Calculated properties

initially clean Cu(111) after adsorption of 13.7 Br atoms per nm², 0.66 nm² supercell; r²SCAN+rVV10 (remark: a rebuilt layer, which a real surface needn't reach; from a provisional projection); baseline mean ICOHP per surviving Cu–Cu back bond, prior to modification, surface Cu that goes on to bond 1 added Br -0.84 eV; mean ICOHP of remaining copper–copper back bonds after the modification at surface Cu attached to 1 added Br -0.84 eV